First-principles data

Task: estimate the DFT (LDA) result for Rb4IrO4 in I4/m (remark: not the ground state).
Answer: max. atomic spin moment ms 1.543 Bohr magnetons